Computed values

Formula, Space group, Functional, Mean atomic volume [A^3/atom]
Li2ClF, P4/mmm, PBEsol+D3(BJ), 12.2
Ni2GeSi, #25, SevenNet-l3i5 (machine-learned potential), 12.5
Cu3Ir, #221, DFT-LDA, 11.7
InGaAl3As5, #44, GGA-PBEsol, 23.9
CaAlAs, #156, GGA-PBEsol, 23.9
CoNi3, I4/mmm, GGA-PBEsol, 10.4
MoSTe, P-3m1, PBE+D3(BJ), 20.6
Sc2InGa3Al6P12, #1, PET-OMat-S (machine-learned potential), 22.2
VTaC2, R-3m, GGA-PBE, 10.2
Zn2SeTe, #156, PET-OMat-S (machine-learned potential), 26.6
In3AlGaN5, #8, GGA-PBEsol, 13.5
TiSi3O8, #71, rigid-ion Morse (force field), 8.9
Ga2AlP2As, #156, PET-MAD-S 1.6 (machine-learned potential), 21.1
In2ScAlO6, R3, GGA-PBEsol, 11.2
Sn3Si, #122, GGA-PBEsol, 24.0
ZrTiN, #31, DFT-LDA, 13.6